| Formula | Symmetry | System | Method | Result |
|---|---|---|---|---|
| Na3Ag3As2 | R-3m, rhombohedral | - | GGA-PBEsol | bulk modulus B 35 GPa |
| La6Sn3O2 | I4/mmm, tetragonal | +0.8% biaxial strain in the (001) plane | GGA-PBEsol | V/N 28.4 A^3/atom |
| ZrCo2Al | Fm-3m | - | PET-OMat-S (machine-learned potential) | polycrystalline longitudinal sound velocity 6.037 km/s; transverse elastic wave velocity in the polycrystal 3.285 km/s; Debye temperature from elastic constants 453.5 K |
| Ni2AgAl5 | Imm2, orthorhombic | - | BEEF-vdW | enthalpy of formation -0.19 eV atom⁻¹ |
| Ti2CdI4 | C2/m, monoclinic | -0.8% biaxial strain in the (001) plane | GGA-PBEsol | E(ε) − E(0) 0.951 meV/atom; mean in-plane stress (negative in compression) -0.363 GPa |
| Co4RhVS8 | R3m | - | HSE06 hybrid DFT | computed electronic band gap 0.00 eV |
| MgSb2O6 | P-421m | on the lattice of MgBi2O6 | r2SCAN meta-GGA | C33 202.0 GPa; C44 59.43 GPa; Poisson's ratio (Voigt–Reuss–Hill average) 0.179; polycrystalline longitudinal sound velocity 5.749 km/s; transverse elastic wave velocity in the polycrystal 3.593 km/s; Debye temperature from elastic constants 499.8 K |
| ordered Ge0.75Sn0.25C | Pm, monoclinic | - | GGA-PBEsol | electronic density of states near the Fermi level (within about 0.2 eV) 0.263 states/eV per atom |